| compound | space group | case | theory | remark | isotropic hyperfine parameter a for zirconium-91 [MHz] |
|---|---|---|---|---|---|
| HfZrO4 (HZO) | Pc, No. 7 | N-for-O substitution next to a N-for-O substitution (N(O)–N(O)), polar orthorhombic phase, Hf and Zr in alternate (001) planes, charge +1, spin 1/2, on the O site with 1 Hf and 2 Zr at a mean 2.11 Å and the O site with 1 Hf and 2 Zr at a mean 2.11 Å, about C1 symmetry, nucleus: Zr with 5 O at 2.05 to 2.22 Å and 2 N at 2.06 to 2.20 Å, 2.06 Å from the atom with the most spin | r2SCAN on HSE06 geometries | the isotropic part is numerically unsure by about 3 MHz; the isotropic part lacks core polarization; in a test radical the isotropic part was over 25% off the all-electron value | 8.65 |
| monoclinic zirconia | - | H at an interstitial site next to a Nb-for-Zr substitution (H(i)–Nb(Zr)), charge +1, spin 1/2, about C1 symmetry, nucleus: Zr with 7 O at 2.05 to 2.26 Å, 3.41 Å from the atom with the most spin | DD-PBE0 on HSE06 geometries | hardly checked against measurements for such a metal; the isotropic part is numerically unsure by about 3 MHz; the isotropic part lacks core polarization | -11.1 |